Relaxed structures from a DFT study of Si on P's site at the P core of the Lomer edge dislocation in GaP (F-43m)

They can include metastable forms and reference structures, such as a clean host or a free molecule. Learned potentials proposed many of the starting structures, and made any amorphous part.

The defect in the dipole's cell (Ga280P279Si, charge -1), relaxed in r2SCAN:
560
Lattice="19.1433 -19.3605 -1.9294 19.1434 19.3605 1.9258 0 0 15.4207" pbc="T T T"
Ga 19.173 -17.3 -0.001
P 17.371 -15.863 -0.001
P 21.187 -15.919 -0.002
Ga 19.659 -11.77 -0.002
Ga 23.493 -11.808 0
Ga 15.909 -11.671 -0.002
Ga 12.146 -11.509 -0.002
P 25.487 -10.465 0.001
P 21.594 -10.388 -0.002
P 10.207 -10.256 -0.001
P 14.077 -10.262 -0.001
P 17.82 -10.337 -0.001
Ga 8.295 -6.415 -0.001
Ga 12.119 -6.414 -0.001
Ga 15.872 -6.31 -0.002
Ga 19.594 -6.221 -0.003
Ga 23.455 -6.208 -0.006
Ga 27.388 -6.13 -0.011
Ga 31.314 -6.13 -0.011
P 10.207 -5.16 -0.001
P 6.46 -5.024 -0.001
P 13.954 -5.024 -0.001
P 17.656 -4.84 -0.002
P 21.469 -4.827 -0.003
P 25.357 -4.772 -0.007
P 33.344 -4.772 -0.007
P 29.35 -4.651 0.011
Ga 8.997 -1.189 -0.001
Ga 11.418 -1.189 0
Ga 5.327 -0.789 0
Ga 15.087 -0.789 -0.001
Ga 1.473 -0.713 0
Ga 18.942 -0.713 -0.002
Ga 22.826 -0.67 -0.004
Ga 35.875 -0.669 -0.005
Ga 26.761 -0.573 -0.005
Ga 31.94 -0.573 -0.006
P 18.789 -18.647 1.926
Ga 21.398 -14.553 1.926
Ga 17.588 -14.504 1.926
P 23.406 -13.205 1.927
P 19.546 -13.137 1.926
P 15.837 -12.995 1.926
Ga 10.207 -8.965 1.927
Ga 14.069 -8.968 1.926
Ga 17.825 -8.996 1.926
Ga 21.602 -8.997 1.925
Ga 25.488 -9.027 1.924
P 8.273 -7.705 1.927
P 12.141 -7.705 1.926
P 15.947 -7.626 1.926
P 19.691 -7.591 1.925
P 23.532 -7.613 1.924
P 27.417 -7.567 1.923
Ga 10.207 -3.881 1.927
Ga 6.577 -3.715 1.927
Ga 13.838 -3.715 1.927
Ga 17.465 -3.482 1.926
Ga 21.287 -3.452 1.924
Ga 25.227 -3.376 1.921
Ga 33.474 -3.376 1.921
Ga 29.35 -3.239 1.927
P 8.451 -2.428 1.927
P 11.963 -2.429 1.927
P 4.919 -2.128 1.927
P 15.495 -2.127 1.926
P 19.283 -2.064 1.925
P 23.144 -2.032 1.924
P 35.557 -2.032 1.923
P 27.149 -1.926 1.923
P 31.552 -1.926 1.922
Ga 7.861 1.833 1.927
Ga 12.553 1.833 1.927
Ga 3.889 2.014 1.928
Ga 16.526 2.014 1.926
Ga 20.386 2.06 1.926
Ga 24.168 2.122 1.928
Ga 34.535 2.123 1.926
Ga 27.702 2.57 1.924
Ga 31.001 2.571 1.923
P 10.207 2.985 1.927
P 5.992 3.331 1.927
P 14.423 3.331 1.926
P 18.371 3.441 1.926
P 22.188 3.496 1.927
P 25.758 3.769 1.926
P 32.945 3.77 1.925
P 29.351 4.119 1.926
Ga 8.27 7.417 1.928
Ga 12.144 7.417 1.928
Ga 16.064 7.552 1.929
Ga 19.899 7.59 1.926
Ga 23.649 7.689 1.925
Ga 27.412 7.851 1.925
P 10.207 8.88 1.925
P 14.07 8.895 1.93
P 17.964 8.971 1.926
P 21.738 9.023 1.926
P 25.481 9.098 1.925
Ga 19.964 13.14 1.925
Ga 23.686 13.051 1.925
Ga 16.103 13.152 1.923
P 18.089 14.534 1.925
P 21.901 14.52 1.925
Ga 19.172 -17.301 3.853
P 17.371 -15.864 3.851
P 21.186 -15.921 3.853
Ga 19.66 -11.77 3.853
Ga 23.495 -11.806 3.853
Ga 15.909 -11.671 3.854
Ga 12.146 -11.508 3.855
P 25.492 -10.459 3.853
P 21.595 -10.388 3.853
P 10.207 -10.256 3.855
P 14.077 -10.261 3.854
P 17.821 -10.337 3.854
Ga 8.295 -6.415 3.855
Ga 12.12 -6.414 3.854
Ga 15.872 -6.31 3.854
Ga 19.595 -6.221 3.853
Ga 23.454 -6.21 3.853
Ga 27.381 -6.133 3.852
Ga 31.32 -6.133 3.852
P 10.207 -5.161 3.854
P 6.459 -5.024 3.854
P 13.955 -5.024 3.854
P 17.658 -4.84 3.853
P 21.47 -4.827 3.853
P 25.356 -4.772 3.852
P 33.345 -4.772 3.852
P 29.351 -4.661 3.852
Ga 8.997 -1.189 3.854
Ga 11.418 -1.189 3.854
Ga 5.325 -0.79 3.855
Ga 15.088 -0.79 3.854
Ga 1.469 -0.714 3.855
Ga 18.945 -0.714 3.853
Ga 22.831 -0.672 3.853
Ga 35.87 -0.671 3.851
Ga 26.78 -0.583 3.853
Ga 31.921 -0.582 3.852
P 7.426 0.515 3.854
P 12.987 0.516 3.854
P 3.521 0.666 3.855
P 16.893 0.667 3.853
P 20.769 0.714 3.853
P 24.654 0.788 3.853
P 34.048 0.789 3.851
P 28.231 1.29 3.852
P 30.473 1.292 3.852
Ga 10.207 4.452 3.855
Ga 6.153 4.714 3.855
Ga 14.261 4.714 3.854
Ga 18.16 4.807 3.854
Ga 21.971 4.856 3.853
Ga 25.66 5.09 3.853
Ga 33.042 5.091 3.852
Ga 29.351 5.365 3.853
P 8.248 5.968 3.855
P 12.166 5.968 3.855
P 16.152 6.156 3.855
P 20.012 6.223 3.854
P 23.722 6.365 3.853
P 27.418 6.571 3.853
P 31.284 6.571 3.852
Ga 10.207 10.325 3.853
Ga 14.07 10.333 3.854
Ga 17.956 10.362 3.853
Ga 21.733 10.364 3.853
Ga 25.489 10.392 3.853
P 16.026 11.747 3.853
P 23.611 11.735 3.853
P 12.141 11.794 3.853
P 19.867 11.77 3.853
Ga 18.271 15.908 3.853
Ga 22.093 15.878 3.853
P 20.274 17.296 3.853
P 18.793 -18.645 5.781
Ga 21.398 -14.553 5.78
Ga 17.587 -14.506 5.781
P 23.405 -13.205 5.779
P 19.545 -13.138 5.78
P 15.836 -12.996 5.781
Ga 10.207 -8.965 5.782
Ga 14.069 -8.968 5.782
Ga 17.825 -8.997 5.781
Ga 21.602 -8.997 5.781
Ga 25.488 -9.027 5.781
P 8.273 -7.705 5.782
P 12.141 -7.705 5.782
P 15.947 -7.626 5.782
P 19.691 -7.591 5.781
P 23.532 -7.613 5.781
P 27.417 -7.566 5.782
Ga 10.207 -3.881 5.782
Ga 6.577 -3.715 5.782
Ga 13.838 -3.715 5.782
Ga 17.465 -3.482 5.781
Ga 21.287 -3.452 5.782
Ga 25.227 -3.376 5.784
Ga 33.474 -3.376 5.783
Ga 29.35 -3.238 5.776
P 8.451 -2.428 5.782
P 11.963 -2.429 5.782
P 4.919 -2.128 5.783
P 15.495 -2.127 5.781
P 19.283 -2.064 5.781
P 23.144 -2.032 5.781
P 35.557 -2.032 5.78
P 27.149 -1.926 5.782
P 31.552 -1.925 5.782
Ga 7.861 1.832 5.782
Ga 12.554 1.832 5.782
Ga 3.888 2.013 5.782
Ga 16.527 2.013 5.781
Ga 20.386 2.059 5.78
Ga 24.168 2.122 5.779
Ga 34.535 2.123 5.776
Ga 27.702 2.569 5.782
Ga 31.001 2.571 5.781
P 10.207 2.983 5.782
P 5.991 3.329 5.782
P 14.423 3.329 5.782
P 18.372 3.44 5.781
P 22.188 3.496 5.779
P 25.758 3.768 5.78
P 32.945 3.77 5.779
P 29.351 4.119 5.779
Ga 8.27 7.415 5.782
Ga 12.145 7.415 5.782
Ga 16.063 7.554 5.782
Ga 19.899 7.59 5.781
Ga 23.649 7.689 5.781
Ga 27.412 7.852 5.781
P 10.207 8.88 5.782
P 14.066 8.901 5.782
P 17.963 8.972 5.782
P 21.737 9.023 5.781
P 25.481 9.098 5.781
Ga 19.963 13.139 5.781
Ga 23.685 13.051 5.78
Ga 16.104 13.151 5.782
P 18.088 14.533 5.781
P 21.9 14.52 5.781
Ga 19.173 -17.3 7.709
P 17.37 -15.865 7.708
P 21.187 -15.919 7.708
Ga 19.659 -11.771 7.708
Ga 23.493 -11.808 7.705
Ga 15.909 -11.672 7.709
Ga 12.146 -11.509 7.709
P 25.488 -10.465 7.704
P 21.593 -10.389 7.708
P 10.207 -10.257 7.709
P 14.077 -10.262 7.709
P 17.82 -10.338 7.709
Ga 8.295 -6.415 7.71
Ga 12.119 -6.414 7.709
Ga 15.872 -6.31 7.709
Ga 19.594 -6.221 7.709
Ga 23.455 -6.208 7.711
Ga 27.387 -6.13 7.716
Ga 31.313 -6.13 7.716
P 10.207 -5.16 7.71
P 6.46 -5.024 7.71
P 13.955 -5.024 7.709
P 17.656 -4.84 7.709
P 21.469 -4.827 7.709
P 25.356 -4.772 7.711
P 33.344 -4.772 7.711
P 29.35 -4.65 7.692
Ga 8.997 -1.189 7.709
Ga 11.418 -1.189 7.709
Ga 5.327 -0.789 7.71
Ga 15.087 -0.789 7.709
Ga 1.473 -0.713 7.71
Ga 18.942 -0.713 7.709
Ga 22.826 -0.67 7.71
Ga 35.876 -0.669 7.708
Ga 26.761 -0.574 7.712
Ga 31.942 -0.572 7.71
P 7.427 0.516 7.71
P 12.987 0.516 7.709
P 3.523 0.667 7.71
P 16.891 0.667 7.708
P 20.765 0.715 7.708
P 24.644 0.795 7.704
P 34.059 0.796 7.702
P 28.231 1.288 7.707
P 30.473 1.29 7.706
Ga 10.207 4.451 7.709
Ga 6.153 4.714 7.709
Ga 14.261 4.714 7.709
Ga 18.16 4.807 7.708
Ga 21.972 4.853 7.708
Ga 25.659 5.088 7.708
Ga 33.043 5.09 7.708
Ga 29.351 5.362 7.708
P 8.248 5.968 7.709
P 12.166 5.968 7.709
P 16.152 6.156 7.708
P 20.013 6.222 7.708
P 23.722 6.364 7.708
P 27.418 6.569 7.708
P 31.283 6.569 7.707
Ga 10.207 10.325 7.711
Ga 14.07 10.334 7.71
Ga 17.956 10.362 7.71
Ga 21.733 10.364 7.708
Ga 25.489 10.392 7.708
P 16.026 11.747 7.71
P 23.611 11.735 7.708
P 12.141 11.794 7.711
P 19.867 11.769 7.709
Ga 18.271 15.908 7.71
Ga 22.093 15.878 7.709
P 20.274 17.296 7.709
P 18.793 -18.645 9.636
Ga 21.4 -14.552 9.636
Ga 17.587 -14.506 9.636
P 23.407 -13.202 9.635
P 19.546 -13.138 9.636
P 15.836 -12.996 9.636
Ga 10.207 -8.966 9.637
Ga 14.068 -8.969 9.636
Ga 17.824 -8.997 9.636
Ga 21.601 -8.996 9.635
Ga 25.488 -9.029 9.628
Ga 29.351 -9.022 9.635
P 8.273 -7.705 9.637
P 12.141 -7.705 9.637
P 15.946 -7.626 9.637
P 19.688 -7.591 9.636
P 23.529 -7.614 9.637
P 27.401 -7.577 9.638
Ga 10.207 -3.88 9.637
Ga 6.578 -3.715 9.637
Ga 13.836 -3.715 9.637
Ga 17.462 -3.482 9.636
Ga 21.281 -3.45 9.637
Ga 25.223 -3.373 9.644
Ga 33.479 -3.372 9.643
Ga 29.352 -3.237 9.646
P 8.452 -2.428 9.637
P 11.962 -2.428 9.637
P 4.921 -2.127 9.638
P 15.493 -2.127 9.636
P 19.279 -2.063 9.636
P 23.137 -2.031 9.635
P 35.564 -2.031 9.634
P 27.137 -1.918 9.621
P 31.566 -1.915 9.62
Ga 7.862 1.833 9.637
Ga 12.553 1.834 9.637
Ga 3.889 2.014 9.638
Ga 16.526 2.014 9.636
Ga 20.385 2.06 9.636
Ga 24.169 2.119 9.637
Ga 34.534 2.12 9.636
Ga 27.703 2.566 9.636
Ga 31.001 2.568 9.636
P 10.207 2.985 9.637
P 5.992 3.331 9.637
P 14.422 3.331 9.637
P 18.371 3.441 9.636
P 22.188 3.495 9.636
P 25.759 3.766 9.635
P 32.944 3.768 9.635
P 29.351 4.116 9.635
Ga 8.27 7.417 9.636
Ga 12.144 7.417 9.636
Ga 16.064 7.553 9.635
Ga 19.9 7.589 9.636
Ga 23.649 7.688 9.636
Ga 27.412 7.851 9.635
P 10.207 8.881 9.639
P 14.07 8.896 9.634
P 17.964 8.971 9.637
P 21.738 9.023 9.636
P 25.481 9.098 9.636
Ga 19.964 13.14 9.637
Ga 23.686 13.051 9.636
Ga 16.103 13.152 9.64
P 18.089 14.534 9.637
P 21.901 14.52 9.636
Ga 19.174 -17.3 11.564
P 17.37 -15.865 11.564
P 21.187 -15.919 11.563
Ga 19.659 -11.77 11.563
Ga 23.497 -11.804 11.563
Ga 15.909 -11.671 11.564
Ga 12.146 -11.509 11.564
P 25.49 -10.458 11.563
P 21.594 -10.388 11.563
P 10.207 -10.256 11.564
P 14.077 -10.262 11.564
P 17.82 -10.337 11.564
Ga 8.296 -6.415 11.565
Ga 12.118 -6.415 11.564
Ga 15.868 -6.31 11.564
Ga 19.585 -6.22 11.563
Ga 23.441 -6.201 11.563
Ga 27.397 -6.109 11.562
Ga 31.305 -6.107 11.565
P 10.207 -5.16 11.565
P 6.462 -5.024 11.565
P 13.952 -5.024 11.564
P 17.65 -4.839 11.564
P 21.454 -4.826 11.563
P 25.334 -4.78 11.563
P 33.368 -4.779 11.563
Si 29.35 -4.664 11.563
Ga 8.997 -1.189 11.565
Ga 11.418 -1.189 11.565
Ga 5.327 -0.789 11.565
Ga 15.087 -0.788 11.564
Ga 1.473 -0.712 11.565
Ga 18.942 -0.712 11.564
Ga 22.827 -0.67 11.563
Ga 35.875 -0.669 11.562
Ga 26.776 -0.59 11.563
Ga 31.926 -0.588 11.562
P 7.428 0.517 11.565
P 12.986 0.517 11.565
P 3.523 0.668 11.566
P 16.891 0.668 11.564
P 20.765 0.715 11.564
P 24.651 0.788 11.564
P 34.052 0.79 11.562
P 28.231 1.285 11.563
P 30.473 1.287 11.563
Ga 10.207 4.455 11.565
Ga 6.154 4.716 11.565
Ga 14.26 4.716 11.565
Ga 18.159 4.809 11.564
Ga 21.971 4.854 11.564
Ga 25.66 5.088 11.563
Ga 33.043 5.089 11.562
Ga 29.351 5.362 11.563
P 8.248 5.971 11.565
P 12.166 5.971 11.565
P 16.151 6.158 11.564
P 20.013 6.222 11.564
P 23.722 6.363 11.563
P 27.418 6.569 11.563
P 31.284 6.569 11.562
Ga 14.069 10.333 11.558
Ga 17.957 10.364 11.564
Ga 21.734 10.363 11.563
Ga 25.49 10.391 11.563
P 16.029 11.746 11.566
P 23.612 11.734 11.563
P 12.155 11.786 11.569
P 19.87 11.769 11.564
Ga 18.277 15.911 11.565
Ga 22.096 15.879 11.564
P 20.279 17.298 11.563
P 18.793 -18.645 13.492
Ga 21.399 -14.552 13.491
Ga 17.587 -14.506 13.491
P 23.407 -13.202 13.491
P 19.545 -13.138 13.491
P 15.836 -12.996 13.492
Ga 10.207 -8.965 13.492
Ga 14.068 -8.969 13.492
Ga 17.824 -8.997 13.492
Ga 21.601 -8.996 13.491
Ga 25.489 -9.029 13.498
Ga 29.35 -9.022 13.491
P 8.273 -7.705 13.492
P 12.141 -7.705 13.492
P 15.946 -7.626 13.492
P 19.688 -7.591 13.491
P 23.529 -7.614 13.489
P 27.402 -7.576 13.487
Ga 10.207 -3.88 13.492
Ga 6.578 -3.715 13.492
Ga 13.836 -3.715 13.492
Ga 17.462 -3.481 13.491
Ga 21.281 -3.45 13.49
Ga 25.223 -3.373 13.482
Ga 33.479 -3.372 13.482
Ga 29.349 -3.236 13.478
P 8.452 -2.428 13.492
P 11.962 -2.428 13.493
P 4.921 -2.127 13.493
P 15.493 -2.127 13.492
P 19.279 -2.063 13.492
P 23.137 -2.031 13.491
P 35.564 -2.03 13.49
P 27.137 -1.917 13.505
P 31.564 -1.916 13.504
Ga 7.862 1.834 13.493
Ga 12.553 1.834 13.492
Ga 3.889 2.015 13.493
Ga 16.525 2.015 13.492
Ga 20.385 2.06 13.491
Ga 24.169 2.119 13.489
Ga 34.534 2.12 13.488
Ga 27.702 2.566 13.489
Ga 31.001 2.568 13.49
P 10.207 2.986 13.492
P 5.992 3.332 13.493
P 14.422 3.331 13.492
P 18.371 3.442 13.492
P 22.189 3.495 13.491
P 25.759 3.767 13.491
P 32.944 3.768 13.49
P 29.351 4.116 13.49
Ga 8.271 7.421 13.492
Ga 12.143 7.422 13.492
Ga 16.061 7.557 13.492
Ga 19.899 7.59 13.491
Ga 23.649 7.688 13.491
Ga 27.412 7.851 13.49
P 10.207 8.885 13.492
P 14.067 8.903 13.492
P 17.964 8.972 13.492
P 21.738 9.023 13.491
P 25.481 9.098 13.491
Ga 19.973 13.14 13.492
Ga 23.69 13.05 13.491
Ga 16.118 13.16 13.492
P 18.104 14.534 13.492
P 21.908 14.521 13.491
P 7.428 0.516 15.42
P 12.986 0.516 15.42
P 3.523 0.668 15.421
P 16.891 0.668 15.419
P 20.765 0.715 15.419
P 24.644 0.795 15.423
P 34.058 0.796 15.422
P 28.231 1.288 15.419
P 30.473 1.29 15.419
Ga 10.207 4.455 15.42
Ga 6.154 4.717 15.42
Ga 14.26 4.716 15.42
Ga 18.159 4.809 15.419
Ga 21.972 4.854 15.419
Ga 25.659 5.088 15.418
Ga 33.043 5.09 15.417
Ga 29.351 5.362 15.417
P 8.248 5.971 15.42
P 12.166 5.971 15.419
P 16.151 6.158 15.42
P 20.013 6.222 15.419
P 23.722 6.364 15.418
P 27.418 6.569 15.418
P 31.283 6.57 15.418
Ga 14.069 10.332 15.427
Ga 17.957 10.364 15.42
Ga 21.734 10.363 15.419
Ga 25.49 10.391 15.418
P 16.028 11.746 15.418
P 23.612 11.735 15.418
P 12.155 11.784 15.417
P 19.87 11.769 15.419
Ga 18.277 15.911 15.418
Ga 22.096 15.879 15.419
P 20.279 17.298 15.419
